Formula; Functional; Result
Ga_Si in the film at the a-Ti0.50Si0.50/Si interface (sample 6, site 7, neighbors: 7 Ti, 3 Si); HSE06 + SOC; "segregation energy E_seg from the bulk -0.93 eV; Φ_Bn shift 0.01 eV"
B for Si in plane 2 (site 2, with 1 Ti and 3 Si as neighbours) at a contact of amorphous Ti0.50Si0.50 on Si, sample 16; r2SCAN (VASP, relaxed); "segregation energy E_seg from the bulk -0.39 eV; Φ_Bn shift 0.093 eV; extra volume due to the impurity atom -12.9 Å3"
arsenic impurity in a cavity of the amorphous Ti0.50(Si,Ge)0.50 overlayer at its contact with the Si0.5Ge0.5 substrate (site 1, neighbouring 1 Ti, 3 Ge and 4 Si, sample 14); r2SCAN (our DFT code, on VASP's structure, k points: 4); "segregation energy E_seg from the bulk 0.12 eV; Φ_Bn shift 0.029 eV"
Al for Si in plane 2 (site 1, with 4 Si as neighbours) at a contact of amorphous Ti0.33Si0.67 on Si, sample 2; r2SCAN (our DFT code, unrelaxed, k points: 4); "segregation energy E_seg from the bulk -0.12 eV; Φ_Bn shift 0.363 eV"
B for Ge in plane 4 (site 3, with 3 Ge and 1 Si as neighbours) at a contact of amorphous Ti0.50(Si,Ge)0.50 on Si0.5Ge0.5, sample 3; HSE06 + SOC; "segregation energy E_seg from the bulk -0.49 eV; Φ_Bn shift 0.707 eV"
S substituting for Si in the film (site 8, 5 Ti and 4 Si neighbors) of the amorphous Ti0.50Si0.50/Si contact (wide sample 10); HSE06 + SOC; "segregation energy E_seg from the bulk -1.72 eV; Φ_Bn shift 0.018 eV"
S-for-Si substitution in layer 4 of a-Ti0.33(Si,Ge)0.67/Si0.5Ge0.5 interface sample 4 (site 1, NN: 1 Ge + 3 Si); r2SCAN (VASP, relaxed, k points: 4); "segregation energy E_seg from the bulk -0.44 eV; Φ_Bn shift -0.385 eV; extra volume due to the impurity atom 3.65 Å3"